Compound & Space group & System & Method & Remark & Calculated energy gap [eV] \\
\hline
PtTiZr$_2$S$_8$ & P2/m, monoclinic & +3.6% uniaxial strain along [010], other dimensions held & HSE06+D3 & - & 1.2 \\
TaSc$_2$C$_2$ & C2/c, monoclinic & -3% biaxial strain in the (001) plane, other dimensions held & r2SCAN-L & - & 0.0 \\
Pb$_5$C$_2$Ge$_3$ & R3m, rhombohedral & - & DFT (r2SCAN) & - & 0.0 \\
MnGeO$_2$ & Cmc2$_1$, orthorhombic & +1% biaxial strain in the (010) plane & SCAN+rVV10 & - & 1.2 \\
Co6PtPd & P4/mmm & - & DFT-PBEsol & - & 0.0 \\
Mg$_4$La$_3$Sr & I4$_1$/amd, tetragonal & - & DFT (r2SCAN) & - & 0.0 \\
SnPbMgTe$_3$ & P3m1, trigonal & - & evGW0@r2SCAN & - & 0.4 \\
Mo$_8$Nb$_2$Ta & C2/m, monoclinic & - & DFT (r2SCAN) & - & 0.0 \\
TaZrHf$_2$S$_8$ & P3m1, trigonal & at 8 GPa & HSE06+D3(BJ) & - & 0.0 \\
Al$_4$S$_4$BrClI$_2$ & P1, triclinic & - & HSE06+D3 & - & 2.8 \\
Ni$_2$Pt$_3$Ti$_5$Ge$_5$ & C2, monoclinic & - & evGW@r2SCAN & - & 1.0 \\
Pd$_2$Ge & P6$_3$/mmc, hexagonal & - & rSCAN & - & 0.0 \\
GaZnCu$_2$Y$_4$ & R$\bar{3}$m, rhombohedral & - & hybrid DFT (HSE06) & - & 0.0 \\
Co$_4$NbLu & F$\bar{4}$3m, cubic & - & hybrid DFT (HSE06) & - & 0.0 \\
Na$_2$I$_3$BrF$_2$ & I4mm, tetragonal & - & hybrid DFT (HSE06) & - & 1.8 \\
C$_5$H$_{10}$N$_2$Te$_2$ & C2/c, monoclinic & - & r2SCAN+D4 & - & 1.6 \\
fluorotribromomethane & Pnma, orthorhombic & at 6 GPa & HSE06+D3(BJ) & - & 4.6 \\
In2AlP2As & P3m1 & - & r2SCANh & - & 1.6 \\
TiMoSiC$_3$ & P3m1, trigonal & - & WC & - & 0.0 \\
Cu$_4$Y$_3$Ge$_4$ & Immm, orthorhombic & +3% uniaxial strain along [001] & hybrid DFT (HSE06) & - & 0.0 \\
PdBaCl$_6$ & R$\bar{3}$m, rhombohedral & - & rev-vdW-DF2 & - & 0.5 \\
SnBa$_2$O$_2$S$_2$ & P2$_1$/m, monoclinic & - & evGW0@r2SCAN & - & 4.1 \\
PdRuY & Imma, orthorhombic & - & DFT-PBEsol & - & 0.0 \\
CrNa$_6$S$_4$ & P6$_3$mc, hexagonal & spins ferromagnetic & DFT (r2SCAN) & doubtful: the gap is so narrow that the bands may be crossed or inverted & 0.1 \\
WZrSrO$_6$ & P312, trigonal & - & DD-r2SCANH & - & 6.0 \\
Bi$_2$UO$_6$ & P$\bar{3}$m1, trigonal & - & DD-RSH-CAM & - & 3.6 \\
Mg$_3$NiMn$_2$ & P4/mmm, tetragonal & on the lattice of Mn2NiAl3 & WC & - & 0.0 \\
SO2 & Aea2 & - & r2SCANh & - & 3.8 \\
Bi$_3$La$_4$Te & Fmmm, orthorhombic & - & rVV10 & - & 0.0 \\
Y$_6$As$_2$SbBi$_3$ & C2/m, monoclinic & -4.5% uniaxial strain along [100], other dimensions held & MS1 & - & 0.0 \\
TiRu$_2$HfN$_2$ & Pm, monoclinic & - & HSEsol & - & 0.0 \\
PbSnGe$_4$Si$_{10}$ & Amm2, orthorhombic & +1.5% biaxial strain in the (010) plane & GW (G0W0@r2SCAN) & - & 0.8 \\